Calculated properties

1. TaMoReSe6 (space group Cm), sheet, 2 layers: HSE06+D3 ionization energy 5.45 eV
2. Y2IrIn (space group P4/mmm), (110) surface, 7.3 Å film: HSE06 work function 3.60 eV